Computed values

## CaBiO5P (space group P-1)
r2SCAN meta-GGA results
average ħω_LO: 57 meV

## c-zirconium(IV) nitride
r2SCAN meta-GGA results
average ħω_LO: 75 meV

## Ni3Ta2Se8 (space group Pbam)
r2SCAN meta-GGA results
average ħω_LO: 17 meV

## Ca2SnSe3 (space group P-3m1)
r2SCAN+rVV10 and r2SCAN results
average ħω_LO: 22 meV

## Cd5Se4S (space group P3m1)
r2SCAN+rVV10 and r2SCAN results
average ħω_LO: 28 meV

## Y4Te2SeS4 (space group C2/m)
r2SCAN+rVV10 and r2SCAN results
average ħω_LO: 27 meV

## bismuth scandate (space group R3m)
r2SCAN meta-GGA results
average ħω_LO: 67 meV

## ZnCa3ON2 (space group P4/mmm)
r2SCAN meta-GGA results
average ħω_LO: 58 meV